Simulation summary

With r²SCAN with HSE06 band edges, we obtain for the point defect Al_Zn in tetragonal ZnCdHg₂S₄ (I4̄2m) (in the growth that favours it most) a formation energy E_f of the defect with charge +1 for a Fermi level at the top of the valence band of -1.22 eV and a formation energy E_f of the defect with charge 0 for a Fermi level at the top of the valence band of 0.14 eV.
With r²SCAN+rVV10 with HSE06 band edges, we obtain for the point defect V_Si in stannite CdCu₂SiTe₄ (in the growth that favours it most) a formation energy E_f of the defect with charge +2 for a Fermi level at the top of the valence band of 1.97 eV and a formation energy E_f of the defect with charge -4 for a Fermi level at the top of the valence band of 5.94 eV.